{"formula": "GaZn2Ti(1 0 1) surface", "sg": "P4/mmm", "xc": "r2SCAN meta-GGA", "electron work function [eV]": 4.17}
{"formula": "BiScSe3", "sg": "P21/m", "xc": "r2SCAN meta-GGA", "density ρ [g/cm^3]": 5.40, "energy relative to competing phases [meV per atom]": 36, "cohesive energy (E_coh) [eV/atom]": 3.94}
{"formula": "SnGe3Te4", "sg": "R3m", "case": "interstitial H", "xc": "a hydrogen-like model (on r2SCAN+rVV10's band mass)", "remark": "a hydrogen-like estimate", "ionization energy of the deepest defect level, measured from the nearer band edge [eV]": 0.00, "acceptor charge transition level referenced to the VBM [eV]": 0.00}
{"formula": "cubic Laves phase LaAl2", "sg": "Fd-3m", "case": "(210) surface", "xc": "r2SCAN+rVV10", "surface energy [J m-2]": 1.39}
{"formula": "CaGa2O4", "sg": "Pna21", "xc": "r2SCAN+U, scaled to measurement", "Eem(Mn²⁺) from r²SCAN+U [eV]": 2.16}
{"formula": "MgB", "sg": "R-3m", "xc": "r2SCAN meta-GGA", "E_surf for the lowest-energy termination of the most easily formed face in the B-rich limit [J m-2]": 0.74, "Φ (lowest-energy face, lowest-energy termination, B-rich limit) [eV]": 3.95}
{"formula": "CdCu2SiTeSe3", "sg": "Cm", "xc": "r2SCAN+rVV10", "volume per atom [A^3/atom]": 23.4}
{"formula": "Sn2CuCoZr2(1 0 2) surface", "sg": "I-42d", "case": "treated as non-magnetic", "xc": "r2SCAN meta-GGA", "surface energy [J m-2]": 1.92}